First-principles data

PtNi2Ge4 [R-3m], +2.4% biaxial strain in the (0001) plane, other dimensions held by r2SCAN meta-GGA => mean density of states in a window of roughly ±0.2 eV centred on EF 0.340 states/eV per atom, elastic strain energy 16.61 meV/atom, avg. in-plane stress (+ = tension) 6.809 GPa
Ga8Pb [I4/mmm, #139] by r2SCAN meta-GGA (remark: doubtful: the k-mesh, or the interpolation on it, may be too coarse) => a-axis length 8.946 Å, cell length c 4.453 Å
Al3BGaN5 [R3m, #160], lattice parameters set to InAl3BN5 values by HSE06 hybrid DFT => calculated min. direct gap 3.975 eV
Co3Cu2Ho [P6/mmm, #191] by r2SCAN meta-GGA => ΔEf -0.14 eV per atom
AlInO7Zn4 [P63/mmc, #194], uniaxially strained by -1.6% along [1-100] by DFT (PBEsol) => volume 11.4 Å³/atom
NbO4Pb2 [I4/mmm, #139] by HSEsol => calculated band gap 0.00 eV
HfMoNb [P3m1, #156] by DFT (PBEsol) (remark: without LO-TO splitting) => highest Γ-point phonon frequency 198 cm-1
Co4Ga3Mn [Pmmm, #47], ε_biax = +2.4% in the (100) plane, all other strains zero by N12 => mean density of states in a window of roughly ±0.2 eV centred on EF 0.559 states/eV per atom, spin polarization ratio near the Fermi energy 36.43 %, highest spin magnetic moment among all atomic sites 3.021 μB